Calculated properties

ωB97X-D3(BJ) predicts that gaseous LaEt2(OH)⁺ (doublet, rearranged, cation of: diethyl(hydroxo)lanthanum) has a zero-point energy of 3.738 eV.
ωB97X-D3(BJ) predicts that gaseous SeCl(OSiMe3) (name: chloro(trimethylsiloxo)selenium) has a zero-point energy of 3.200 eV.
ωB97X-D3(BJ) gives gaseous CoCp(thf)⁺ (quartet, cation of: (cyclopentadienyl)(tetrahydrofuran)cobalt) a zero-point energy of 5.570 eV.